Calculated properties

compound & case & theory & remark & E_seg vs. substitutional solute in bulk Cu (E_seg < 0: segregation favored) [eV] \\
\hline
Ti-doped Σ11 (113)[1-10] symmetric tilt grain boundary in fcc Cu & solute on the Cu site 2.2 Å away from the interface plane, boundary area of 0.85 nm² per solute atom & DFT-r2SCAN & this method missed its lab check & -0.07 \\